Calculated properties

Compound; Symmetry; Case; Functional; net spin moment [Bohr magnetons per atom]
Gd1 Rb1 Se2; R-3m, no. 166; -; PBEsol; 1.8
Au2 Ga1 Ti1; P4/mmm, no. 123; -; PBEsol+SOC; 0.2
full-Heusler Rh2NiSn(110) surface; -; 8.6 Å film; HSE12; 0.5
Co1 Cu1 Ni2 Pt1; C2, no. 5; -; PBEsol; 0.6
Ba1 Cu1 Sr2; -; slab model of the (11-20) surface, about 9 Å thick (on the ordered crystal's own axes), with Eu for the outermost Ba; r2SCAN; 1.1
Fe1 Ga5 Ru4(110) surface; P4/mmm, no. 123; 8.4 Å film; LDA; 0.2
O2 V1; Cmcm, no. 63; -; r2SCAN; 0.3
Cs2 F6 Fe1 Rb1(110) surface; Fm-3m, no. 225; 6.5 Å film; LDA; 0.5
Fe1 Zn4 Zr5(110) surface; P4/mmm, no. 123; 9.2 Å film; HSE06; 0.4
Ag1 F6 Fe1 K1(100) surface; C2, no. 5; 11.8 Å film; HSE06; 0.4
Ce6 Mg1 Sn1; P4/mmm, no. 123; -; PBEsol+SOC; 0.5
RuIr3Co; -; (001) film, about 10 Å thick (on the ordered crystal's own axes), with Ni for the outermost Ir; PBEsol; 0.2